Calculated properties

PBEsol ΔSCF on r²SCAN+rVV10 geometries gives a surface In atom (bonded to 4 O, and to I of the adsorbate; 1.1 Å below the adsorbate-free surface's top heavy atom) beside intact adsorbed SiH2I2 on pristine surface of amorphous InGaZnO4 (areal coverage of 0.86 per square nanometer) (remark: its lab check passed, but had no case like this; one small patch, and a learned potential made the glass; at best metastable, as a reacted form is lower) an indium 3d5/2 core-electron binding energy shift (ΔCEBE) from the same level in the substrate of -0.30 eV.
HSE06 ΔSCF on r²SCAN+rVV10 geometries predicts that a surface In atom (bonded to 4 P; 1.6 Å below the surface's top heavy atom; one of 8 alike) of InP(100)-(2×2), ending in P dimers with one H each (remark: its lab check passed, but had no case like this) has an indium 3d5/2 core-electron binding energy shift (ΔCEBE) from the same level in the substrate of 0.11 eV.